## W$_{4}$Ru$_{2}$CoCu [Amm2, No. 38], +2% uniaxial strain along [001]
DFT-PBEsol results
near-Fermi-level density of states (DOS, window half-width ≈ 0.2 eV): 0.738 states/eV per atom
uniaxial stress σ (positive in tension): 5.454 GPa